Simulation summary

According to HSE06, a Si-for-Ti substitution in cubic perovskite TiSrO3 (each chemical potential set to the energy per atom of the pure element) (remark: a hybrid suits this metal reservoir poorly; not checked against measurements) has a formation energy with Fermi level in mid gap of 2.24 eV, a most stable charge with Fermi level in mid gap of 0.00 e, a formation energy with Fermi level at valence band top (charge +2) of 0.76 eV and a formation energy with Fermi level at valence band top (charge 0) of 2.24 eV.
At the r2SCAN with HSE06 band edges level, Zn on Al's site in GaAl7N8 (space group Cm) (an ordered alloy, on the 2a site with 4 N neighbours at a mean 1.90 Å, with the pure elements as reservoirs) (remark: not checked against measurements) shows a formation energy with Fermi level in mid gap of 3.34 eV and a most stable charge with Fermi level in mid gap of -1 e.
According to rev-vdW-DF2 with HSE06 band edges, an Ag interstitial in sinoite (Si2ON2) (each chemical potential set to the energy per atom of the pure element) (remark: a lower state may be missing; not checked against measurements) has a formation energy with Fermi level in mid gap of 2.51 eV and a most stable charge with Fermi level in mid gap of 1 e.
At the HSE06 level, an In-for-Ge substitution in ordered Ge0.25Si0.75 (space group No. 115) (ordered structure, atoms exchanged with the bulk elements) (remark: not checked against measurements) shows a formation energy with Fermi level in mid gap of 1.35 eV, a most stable charge with Fermi level in mid gap of -1 e, a formation energy with Fermi level at valence band top (charge 0) of 1.67 eV and a formation energy with Fermi level at valence band top (charge -1) of 1.81 eV.
According to rev-vdW-DF2 with HSE06 band edges, a Ru-for-C substitution in beta-SiC (each chemical potential set to the energy per atom of the pure element) (remark: not converged with the cell's size; not checked against measurements) has a formation energy with Fermi level in mid gap of 4.99 eV and a most stable charge with Fermi level in mid gap of 0.00 e.
According to HSE06, a Ge-for-Te substitution in tellurantimony (Sb2Te3) (at the 6c position, 3 × Sb at ⟨d⟩ = 3.00 Å, Δμ = 0 for every species exchanged, relative to its elemental phase) (remark: an unsure finite-size correction; not checked against measurements) has a formation energy with Fermi level in mid gap of 0.82 eV, a most stable charge with Fermi level in mid gap of -2 e and a formation energy with Fermi level at valence band top (charge -2) of 1.25 eV.
At the HSE06 level, a C-for-Hf substitution in ordered Hf0.5Zr0.5O2 (space group No. 2) (ordered structure, atoms exchanged with the bulk elements) (remark: a hybrid suits this metal reservoir poorly; not checked against measurements) shows a formation energy with Fermi level in mid gap of 8.88 eV, a most stable charge with Fermi level in mid gap of 0.00 e, a formation energy with Fermi level at valence band top (charge 0) of 8.88 eV, a formation energy with Fermi level at valence band top (charge -1) of 13.60 eV and a formation energy with Fermi level at valence band top (charge -2) of 18.34 eV.
According to r2SCAN with HSE06 band edges, a N-for-C substitution in B4C (space group No. 8) (2a site, 4-fold coordinated by B, average neighbour distance 1.56 Å, with elemental reservoirs) (remark: not checked against measurements) has a formation energy with Fermi level in mid gap of -0.40 eV and a most stable charge with Fermi level in mid gap of 1 e.
According to r2SCAN with HSE06 band edges, a Ge-for-Si substitution in zircon-type ZrSiO4 (each chemical potential set to the energy per atom of the pure element) (remark: not checked against measurements) has a formation energy with Fermi level in mid gap of 4.00 eV and a most stable charge with Fermi level in mid gap of 0.00 e.
According to rev-vdW-DF2 with HSE06 band edges, Ca on Zr's site in ZrO2 (space group P42/nmc) (with the pure elements as reservoirs) (remark: not checked against measurements) has a formation energy with Fermi level in mid gap of 2.74 eV and a most stable charge with Fermi level in mid gap of -2 e.
According to rev-vdW-DF2 with HSE06 band edges, a Pd interstitial in rutile SnO2 (each chemical potential set to the energy per atom of the pure element) (remark: a lower state may be missing; not checked against measurements) has a formation energy with Fermi level in mid gap of 2.46 eV and a most stable charge with Fermi level in mid gap of 2 e.
At the r2SCAN+rVV10 with HSE06 band edges level, a Br-for-N substitution in h-BN (space group No. 194) (each chemical potential set to the energy per atom of the pure element) (remark: not converged with the cell's size; not checked against measurements) shows a formation energy with Fermi level in mid gap of 8.65 eV and a most stable charge with Fermi level in mid gap of 0.00 e.
At the r2SCAN with HSE06 band edges level, a Mn-for-Ti substitution in anatase TiO2 (each chemical potential set to the energy per atom of the pure element) (remark: not checked against measurements) shows a formation energy with Fermi level in mid gap of 4.24 eV and a most stable charge with Fermi level in mid gap of 0.00 e.
At the HSE06 level, interstitial F in alpha-Ga2O3 (space group R-3c) (with the pure elements as reservoirs) (remark: a lower state may be missing; not checked against measurements) shows a formation energy with Fermi level in mid gap of 1.46 eV, a most stable charge with Fermi level in mid gap of 1 e, a formation energy with Fermi level at valence band top (charge +3) of -2.80 eV, a formation energy with Fermi level at valence band top (charge +1) of -0.86 eV and a formation energy with Fermi level at valence band top (charge -1) of 4.23 eV.
At the rev-vdW-DF2 with HSE06 band edges level, Au on Al's site in CuAu-ordered GaAlAs2 (space group P-4m2) (an ordered alloy, with the pure elements as reservoirs) (remark: not checked against measurements) shows a formation energy with Fermi level in mid gap of 2.45 eV and a most stable charge with Fermi level in mid gap of -1 e.
According to rev-vdW-DF2 with HSE06 band edges, vanadium (V, which isn't a vacancy) on Al's site in alpha-Al2O3 (space group R-3c) (with the pure elements as reservoirs) (remark: not checked against measurements) has a formation energy with Fermi level in mid gap of 2.79 eV and a most stable charge with Fermi level in mid gap of 0.00 e.